First-principles data

Calculations on the Ba-Ir compound Ba$_{4}$Ir in I4$_{1}$/amd with r2SCAN+rVV10 yield a share of the equilibrium shape on {001} of 1 %.
With r²SCAN, we obtain for Ba$_{3}$NiO$_{5}$ (barium nickel oxide) in I4/mcm a share of the equilibrium shape on {001} of 0.0 %.
Calculations on the Y-Pd-Bi compound YPd$_{5}$Bi$_{2}$ in I4/mmm (face: (0 0 1)) with r²SCAN yield a share of the equilibrium shape on {001} of 78 %.
Calculations on Hg$_{4}$TeSe$_{2}$S in I-42m with r2SCAN+rVV10 yield a share of the equilibrium shape on {001} of 15 %.
Calculations on Ca2NdAg2 in P4/mbm (face: (0 0 1)) with r²SCAN yield a share of the equilibrium shape on {001} of 10 %.
With r2SCAN+rVV10, we obtain for NaHg$_{2}$GaTe$_{4}$ (sodium mercury gallium telluride) in I-42m (face: (0 0 1)) (remark: with most of the surface rearranged) a share of the equilibrium shape on {001} of 30 %.
With r²SCAN, we obtain for Ca$_{4}$UON$_{4}$ in I4/m (face: (0 0 1)) a share of the equilibrium shape on {001} of 40 %.